DFT results

[DFT (PBEsol)] monoclinic Sc6Te5BrS6 (No. 12), close pair: density of states within about 0.4 eV of the Fermi energy = 0.291 states/eV per atom, E_int of the pair (< 0 for attraction) = -0.941 eV
[rMS-RPBEl] tetragonal MgTi2Pd9 (No. 123), neutral palladium vacancy (VPd) (site 3 of 4), 48-atom cell: density of states within about 0.4 eV of the Fermi energy = 0.593 states/eV per atom
[r2SCAN+SOC] trigonal LuRhSn (No. 157), copper dopant on a rhodium site (CuRh) (next to 6 Lu and 3 Sn), 1 in 9: density of states within about 0.4 eV of the Fermi energy = 0.446 states/eV per atom
[r2SCAN meta-GGA] monoclinic Pd5Ag7Sn3Sb (No. 6), lead dopant on a silver site (PbAg) (site 6 of 7), 1 in 14: density of states within about 0.4 eV of the Fermi energy = 0.352 states/eV per atom
[r2SCAN+SOC] orthorhombic TiNbMo6 (No. 38): density of states within about 0.4 eV of the Fermi energy = 0.615 states/eV per atom
[r2SCAN+D3(BJ)] tetragonal TiNbPdZn (No. 99), neutral palladium vacancy (VPd), 32-atom cell: density of states within about 0.4 eV of the Fermi energy = 0.774 states/eV per atom
[DFT (PBEsol)] L12 Pt3Ag (No. 221), rhodium dopant on a silver site (RhAg), 1 in 8: density of states within about 0.4 eV of the Fermi energy = 1.006 states/eV per atom
[HSE06 hybrid DFT] trigonal Mg6Ir2Ag (No. 164), aluminum dopant on a magnesium site (AlMg) (next to 4 Ir and 10 Mg), 1 in 24: density of states within about 0.4 eV of the Fermi energy = 0.343 states/eV per atom
[HSE06 hybrid DFT] tetragonal Ba2IrPtGe (No. 129), gallium dopant on a germanium site (GaGe), 12.5% Ga: density of states within about 0.4 eV of the Fermi energy = 0.302 states/eV per atom
[BEEF-vdW] cubic CaPtGe (No. 198): density of states within about 0.4 eV of the Fermi energy = 0.339 states/eV per atom
[WC] hexagonal RuCo5Cu2 (No. 187), nickel dopant on a copper site (NiCu), 25% Ni: density of states within about 0.4 eV of the Fermi energy = 1.035 states/eV per atom, spin polarization near EF = -34.50 %, M_tot per cell = 16.24 Bohr magnetons, largest atomic spin magnetic moment = 1.637 Bohr magnetons
[DFT (PBEsol)] antiperovskite MgCo3C (Pm-3m): density of states within about 0.4 eV of the Fermi energy = 0.912 states/eV per atom, spin polarization near EF = -28.31 %, largest atomic spin magnetic moment = 0.380 Bohr magnetons
[DFT (PBEsol)] triclinic Sc5GeTe5 (No. 2): density of states within about 0.4 eV of the Fermi energy = 0.296 states/eV per atom
[DFT (PBEsol)] tetragonal La2SeS (No. 123), chlorine dopant on a sulfur site (ClS), 1 in 8: density of states within about 0.4 eV of the Fermi energy = 0.582 states/eV per atom
[HSE06 hybrid DFT] TaRuNiCu (Pmmm): density of states within about 0.4 eV of the Fermi energy = 0.239 states/eV per atom
[BLYP] PtPdSi2 (Pmc21): density of states within about 0.4 eV of the Fermi energy = 0.258 states/eV per atom
[DFT (PBEsol)] Ti5VAg8 (Cmmm) (remark: not the ground state): density of states within about 0.4 eV of the Fermi energy = 0.720 states/eV per atom, spin polarization near EF = 15.07 %, largest atomic spin magnetic moment = 1.951 Bohr magnetons
[HSEsol] triclinic Pd3As (No. 1), neutral arsenic-on-palladium antisite defect (AsPd) (14-fold site), 32-atom cell: density of states within about 0.4 eV of the Fermi energy = 0.301 states/eV per atom
[rSCAN] tetragonal Hf2Si (dihafnium silicide) (No. 140): density of states within about 0.4 eV of the Fermi energy = 0.397 states/eV per atom
[DFT (PBEsol)] orthorhombic RuIr3Si2 (No. 26), nickel dopant on a silicon site (NiSi) (10-fold site), 25% Ni: density of states within about 0.4 eV of the Fermi energy = 0.802 states/eV per atom
[r2SCAN meta-GGA] monoclinic PdCo2AuIn6 (No. 6): density of states within about 0.4 eV of the Fermi energy = 0.527 states/eV per atom
[r2SCAN-L] tetragonal Hf3Ru2Ir (No. 123), neutral ruthenium vacancy (VRu), 24-atom cell: density of states within about 0.4 eV of the Fermi energy = 0.456 states/eV per atom
[r2SCAN meta-GGA] Ag5Al3 (P-4m2), Ga substituting for Al (next to 8 Ag and 4 Al), 1 in 12: density of states within about 0.4 eV of the Fermi energy = 0.257 states/eV per atom
[DFT (PBEsol)] tetragonal HfPt5Al (No. 123), nickel dopant on a platinum site (NiPt) (11-fold site), 1 in 20: density of states within about 0.4 eV of the Fermi energy = 0.390 states/eV per atom